First-principles data

Task: estimate the r2SCAN ΔSCF on r2SCAN+rVV10 geometries result for a surface Al atom (bonded to 3 N, and to N of the adsorbate; level with the adsorbate-free surface's top heavy atom; one of 3 alike) beside the adsorbed product of the step Ti(NMe2)4 → Ti(NMe2)3* + NMe2* on bare AlN(10-10) (coverage 1.08 per nm²) (remark: its lab check passed, but had no case like this; its calibration, in a metal, may not carry over; the product may have lower forms).
Answer: Al 2p3/2 core ionization energy (relative to the vacuum level of the surface with no adsorbate, calibrated using one experimental peak) 77.90 eV

Q: What does PBEsol ΔSCF on r2SCAN+rVV10 geometries give for a surface Al atom (bonded to 6 Al, and to Cl and Ta of the adsorbate; 0.4 Å above the adsorbate-free surface's top heavy atom) beside intact adsorbed TaCl5 on bare Al(111) surface (0.91 nm⁻² coverage) (remark: its lab check passed, but had no case like this)?
A: The binding energy of the Al 2p3/2 photoemission line (zero at the Fermi level, calibrated using one measured line) is 73.16 eV and the EB(Al 2p3/2) − EB(substrate Al 2p3/2) is 0.52 eV.